[r²SCAN+rVV10] C12H6O4S2 (space group P2_1/c): number of electrons in occupied 3p states per S atom = 3.7, occupied S 3p band center relative to the valence band maximum = -4.13 eV
[r²SCAN+rVV10] La4Cu3Sb8 (space group P-4m2): number of electrons in occupied 5d states per La atom = 2.2, centre of gravity of the occupied La 5d states with respect to the Fermi energy = -2.54 eV, number of electrons in occupied 4f states per La atom = 0.2, centre of gravity of the occupied La 4f states with respect to the Fermi energy = -1.48 eV, number of electrons in occupied 3d states per Cu atom = 9.7, centre of gravity of the occupied Cu 3d states with respect to the Fermi energy = -3.17 eV